GGA-PBEsol gives the band of the umbrella of SiH3 bonded to Ge (one mode per cell) at the reacting site after the step SiH4(g) → SiH3* + H* (at the two atoms of one dimer (bare Si and bare Ge)) on Si(001)-2×1 with adsorbed H on all spectator sites (A_cell = 2.4 nm²) (remark: the product may have lower forms) a harmonic wavenumber of 801 cm-1.